DFT results

SiCl2 on Rh(100) / rev-vdW-DF2 (remark: this method missed its lab check on binding energies; some starts fell apart, so it may be short-lived) / harmonic Gibbs free energy of adsorption at 10 Pa and 200 °C: -2.29 eV / harmonic Gibbs free energy of adsorption at 10 Pa and 300 °C: -2.03 eV / harmonic Gibbs free energy of adsorption at 10 Pa and 400 °C: -1.78 eV
β-Si3N4(0001) with 6.0 NH2 and 6.0 NH per nm², band of the symmetric N-H stretch of weakly hydrogen-bonded NH2 bonded to Hf and Si (the higher in wavenumber of 2 such; one mode per cell) at the reacting site after the step N-HfCl2(NH2)* + NH3 → N-HfCl(NH2)2* + HCl (earlier: HfCl4 binds at N-H and loses Cl as HCl, then NH3 replaces the grafted group's Cl with NH2, releasing HCl), 1.5 nm² cell / rev-vdW-DF2 (remark: not checked against measurements; the product may have lower forms) / IIR per cell (E ⊥ surface): 0.7 km/mol
amorphous InZnO_x (In/Zn = 5/1), In atom (bonded to 6 O; 3.64 Å from the defect) at two interstitial H from a split H2 (charge 0; as one H on metal and a hydroxyl; the metals nearest to either H are In at 1.8 Å, Zn at 2.3 Å, Zn at 2.4 Å, In at 2.8 Å and In at 2.8 Å) / r2SCAN meta-GGA (remark: such values missed their lab check, which had only other elements; a learned potential made the glass) / ¹¹⁵In C_Q: 116 MHz / EFG asymmetry parameter η: 0.70
Ag diffusion in bulk Cu / r2SCAN+rVV10 (remark: the same calculation in r2SCAN missed its lab check) / energy of substitutional Ag relative to the lowest-energy Ag configuration there: 0.00 eV / relative stability of the Ag_Cu–V_Cu pair (energy above the most stable Ag state there): 1.10 eV
otherwise clean GaAs(001)-c(4×4)α, reaction AsH2C(CH3)3(g) + CH3* → AsHC(CH3)3* + CH4(g) (exchange with a surface group; the molecule's H atom bonds to the surface group's C atom, and the rest of the molecule stays on the surface) at a surface Ga atom, adjacent As capped with H, central dimer of the block, 1.28 nm² supercell / RPBE//r2SCAN+rVV10 (remark: not checked against measurements) / ΔE_ads before reaction (negative if bound): -0.06 eV / E(separated products) − E(separated reactants): 0.11 eV / product-complex energy relative to the separated reactants (products adsorbed, not yet desorbed): 0.24 eV / product desorption energy: -0.13 eV
a single W adatom at a close-packed step of V(110) / transition-state theory on PBEsol (remark: the same calculation in r2SCAN+rVV10 missed its lab check on barriers; the adatom is metastable, as it's lower once it enters or rearranges the surface) / interlayer mass-transport rate per path, hopping mechanism, downward, at 25 °C: 4.4e-21 s⁻¹ / interlayer mass-transport rate per path, hopping mechanism, downward, at 100 °C: 1.7e-14 s⁻¹ / interlayer mass-transport rate per path, hopping mechanism, downward, at 250 °C: 5.7e-07 s⁻¹ / interlayer mass-transport rate per path, hopping mechanism, downward, at 400 °C: 0.0084 s⁻¹
amorphous indium gallium zinc oxide with an atomic ratio of In:Ga:Zn = 10:1:1, O atom (bonded to 2 In and 1 Ga; to 3 In and 1 Ga without the defect; 2.99 Å from the defect) at interstitial H (charge +1; as a hydroxyl; nearest metals In at 2.8 Å, In at 2.9 Å, In at 2.9 Å, In at 3.0 Å and In at 3.0 Å) / LAK on r2SCAN geometries (remark: such values missed their lab check; a learned potential made the glass; includes a lasting rearrangement of the glass) / ¹⁷O C_Q: 2.43 MHz
ZrSiO4 (space group I41/amd), aluminum atom occupying a silicon lattice site, charge 0, spin 1/2, about Cs symmetry, nucleus: Zr with 8 O at 2.07 to 2.30 Å, 2.22 Å from the atom with the most spin / PBEsol on HSE06 geometries (remark: a lower, rearranged state exists; the isotropic part is numerically unsure by about 3 MHz; the isotropic part lacks core polarization) / isotropic component of the ⁹¹Zr hyperfine tensor: 4.97 MHz